First-principles data

NbMoB<sub>2</sub> (space group No. 38) by SevenNet-0 (machine-learned potential) (remark: without LO-TO splitting) => top zone-centre optical mode 574 cm-1
ZrPd4Au4 (space group I4/mmm) by EAM (force field) (remark: without LO-TO splitting) => top zone-centre optical mode 179 cm-1
CoCu<sub>3</sub> (space group No. 221) by EAM (force field) (remark: without LO-TO splitting) => top zone-centre optical mode 289 cm-1
YTiMoIr2 (space group I-4m2) by HSE (remark: without LO-TO splitting) => top zone-centre optical mode 296 cm-1
Cs<sub>3</sub>KAg<sub>2</sub>P<sub>2</sub> (space group No. 6) by GGA-PBEsol (remark: without LO-TO splitting) => top zone-centre optical mode 293 cm-1
Al<sub>2</sub>GaPAs<sub>2</sub> (space group No. 44), shear strain of +6.75% between the [100] and [001] directions by GGA-PBEsol (remark: without LO-TO splitting) => top zone-centre optical mode 423 cm-1
AgAl<sub>2</sub>S<sub>4</sub> (space group No. 111) by MACE-MPA-0 (machine-learned potential) (remark: without LO-TO splitting) => top zone-centre optical mode 413 cm-1
Cs<sub>6</sub>H<sub>4</sub>ClF (space group No. 12) by GGA-PBEsol (remark: without LO-TO splitting) => top zone-centre optical mode 687 cm-1